Simulation summary

We ran RPBE//rev-vdW-DF2 on the reaction HI* + Cl* → HCl* + I* on Mo(110) precovered with 8.9 Cl per nm² (1.12 nm² cell) and found that its activation barrier from the separately adsorbed reactants is 0.92 eV.

We ran RPBE//rev-vdW-DF2 on CCHCHCHC* + O* → CCHCCHC* + OH* on Ru(0001) (remark: the barrier may be too low, as DFT didn't follow the whole path) and found that its activation barrier from the separately adsorbed reactants is 2.51 eV.

When the reaction Ir(hfac)(CO)2* + O* → Ir(CO)2* + CF3C(O)2CHC(CF3)O* on Ir(111) (hfac: hexafluoroacetylacetonate) is calculated with optB88-vdW//rev-vdW-DF2 (remark: the same calculation in rev-vdW-DF2 missed its lab check; only an estimate, as no saddle converged), the activation barrier from the separately adsorbed reactants is 2.11 eV.